Crystal  Symmetry  System  Method  Remark  Result
B4BiP3  No. 121  -  HSE  -  theoretical minimum vertical band gap 1.688 eV; hole conductivity effective mass (directional harmonic mean) 0.266 m_e
CdCN2  R-3m  -  HSE  -  theoretical minimum vertical band gap 3.677 eV
Ta3N5  Cmcm  +3% uniaxial strain along [100]  LDA  -  theoretical minimum vertical band gap 1.265 eV
Cd5S5SeSn  No. 8  on the lattice of Cd5ZnS5Se  HSE06@PBE  -  theoretical minimum vertical band gap 2.358 eV
SnGe2SSe5  Cm  -  vdW-DF-C09  -  theoretical minimum vertical band gap 0.694 eV
In4S4Si  No. 9  -  evGW0@r²SCAN  -  theoretical minimum vertical band gap 0.992 eV
Cu3Al2GaSe6  C2  on the lattice of Cu3Al2InSe6  r²SCAN0  -  theoretical minimum vertical band gap 2.359 eV
CsGeO6Cl  P312  +1.6% uniaxial strain along [11-20], other dimensions held  r²SCAN0  -  theoretical minimum vertical band gap 5.306 eV
Al5As3P2  No. 119  -  mBJ  -  theoretical minimum vertical band gap 2.275 eV
In3AlGaPAs4  C2  -3% biaxial strain in the (100) plane  PBE0-1/3  doubtful: the cell may not be fully relaxed  theoretical minimum vertical band gap 2.280 eV
Pb6S2SeTe3  No. 47  +1.5% biaxial strain in the (001) plane  HSE  -  theoretical minimum vertical band gap 0.433 eV; total energy per atom referenced to zero strain 3.905 meV atom⁻¹; average in-plane stress (σxx + σyy)/2 (tensile > 0) 1.301 GPa
MoO12W3  No. 25  +1% biaxial strain in the (010) plane, other dimensions held  HSE06@PBE  -  theoretical minimum vertical band gap 1.982 eV
Pb2S4SnZn  No. 12  -  HSE  -  theoretical minimum vertical band gap 1.026 eV
PtS8Ti3  No. 166  +1.5% biaxial strain in the (0001) plane  HSE06+D3  -  theoretical minimum vertical band gap 0.954 eV; total energy per atom referenced to zero strain 3.611 meV atom⁻¹; average in-plane stress (σxx + σyy)/2 (tensile > 0) 2.165 GPa
AlCl6Y  No. 5  -  r²SCAN+D3(BJ)  -  theoretical minimum vertical band gap 5.088 eV
O6Pb2SnTi  No. 225  -  r²SCAN  -  theoretical minimum vertical band gap 3.101 eV